Tl$_2$S$_3$ (thallium(III) sulfide) (P6$_3$mc) by DFT-HSE06 -> calculated least direct gap 0.82 eV, calculated band gap with spin-orbit coupling 0.43 eV
Ba$_2$Y$_2$O$_5$ (C2/m) by DFT-HSE06 -> calculated least direct gap 4.52 eV
CsInP (C2/m) by DFT-r2SCAN -> calculated least direct gap 1.34 eV
Be$_2$PdS$_3$ (P4$_2$/mmc) by DFT-HSE06 -> calculated least direct gap 2.55 eV
Cu$_2$Hg$_2$Cd$_2$In$_2$SnS$_9$ (P1) by DFT-HSE06 -> calculated least direct gap 1.27 eV
Nd$_2$SmGa$_5$O$_{12}$ (I4$_1$/acd) by DFT-HSE06 (remark: 4f levels left out) -> calculated least direct gap 4.99 eV
Cu$_2$OF$_2$ (Fddd) by DFT-HSE06 -> calculated least direct gap 4.14 eV, density 3.86 g/cm³, energy above competing phases 19 meV/atom
SeCl$_2$ (selenium dichloride) (P2$_1$2$_1$2$_1$) by DFT-HSE06 -> calculated least direct gap 2.76 eV
RbBaSb (Pnma) by DFT-HSE06 -> calculated least direct gap 1.72 eV, calculated band gap with spin-orbit coupling 1.68 eV
YSiS$_3$ (R$\bar{3}$) by DFT-HSE06 -> calculated least direct gap 2.33 eV, calculated band gap with spin-orbit coupling 2.27 eV
AgScSe$_2$ (P$\bar{3}$m1) by DFT-HSE06 -> calculated least direct gap 2.21 eV
CeOBr$_2$ (P6$_3$/mmc) by HSE06+D3 -> calculated least direct gap 2.13 eV, calculated band gap with spin-orbit coupling 1.77 eV, density 5.88 g/cm³, energy above competing phases 82 meV/atom
Li$_5$HfTa$_6$O$_{12}$F$_3$ (P$\bar{6}$c2) by DFT-HSE06 -> calculated least direct gap 1.71 eV
InF$_3$ (indium fluoride) (R$\bar{3}$c) by DFT-HSE06 -> calculated least direct gap 6.47 eV [observed: band gap 8.2 eV]
RuIr$_2$ZnGa$_2$Ge$_2$ (Pnna) by DFT-HSE06 -> calculated least direct gap 0.54 eV
CaLa$_2$Al$_2$O$_7$ (I4/mmm) by DFT-HSE06 -> calculated least direct gap 4.72 eV, calculated band gap with spin-orbit coupling 4.30 eV, density 5.70 g/cm³, energy above competing phases 46 meV/atom